Computed values

At the PBE level, trigonal MoSiC2 (space group P3m1) shows a softest optical mode frequency at q = 0 (negative if unstable) of 157.2 cm-1. According to PBEsol, ScAlO3 (space group R-3c) has a softest optical mode frequency at q = 0 (negative if unstable) of -204.2 cm-1. At the PET-OMAD-S (machine-learned potential) level, trigonal PbSi3C4 (space group P3m1) shows a softest optical mode frequency at q = 0 (negative if unstable) of 84.01 cm-1. At the PBE+D3(BJ) level, trigonal H2CdO2 (space group P-3m1) shows a softest optical mode frequency at q = 0 (negative if unstable) of 231.9 cm-1, a one-third of the trace of the high-frequency dielectric tensor of 3.532, a static refractive index n(0) averaged over directions of 1.879 and a birefringence Δn (ne − no) of -0.207. As measured, H2CdO2 (P-3m1) has a refractive index of 1.7 (at 589 nm, along c).